DFT results

adsorbate-free Ru(0001), surface Ru atom (bonded to 9 Ru, and to C of the adsorbate; level with the adsorbate-free surface's top heavy atom; one of 3 alike) beside the adsorbed product of the step GaMe3 → GaMe2* + Me*, surface coverage 0.99 nm⁻²; PBEsol ΔSCF on r2SCAN+rVV10 geometries (remark: its lab check passed, but had no case like this; the product may have lower forms); binding energy E_b of the ruthenium 3d5/2 level with respect to the Fermi energy after calibration to one experimental line 279.81 eV; ruthenium 3d5/2 core-electron binding energy shift (ΔCEBE) from the same level in the substrate -0.18 eV